[r2SCAN molecular dynamics] W(100) without adsorbates, one impact of a neutral 25 eV He atom, incident along the normal, on a line that passes 0.35 Å from W 1.5 Å below the top and 1.87 Å from W 3.1 Å below the top, slab at 0 K, depths below the host's highest atom, negative above it (remark: one trajectory, not a mean): distance from the projectile to its nearest atom (at 11.1 fs) = 1.03 Å, distance from the projectile to its nearest atom (at 13.3 fs) = 1.44 Å, distance from the projectile to its nearest atom (at 18.5 fs) = 1.46 Å, distance from the projectile to its nearest atom (at 22.6 fs) = 2.48 Å, distance from the projectile to its nearest atom (at 26.5 fs) = 3.03 Å, distance from the projectile to its nearest atom (at 30.5 fs) = 3.96 Å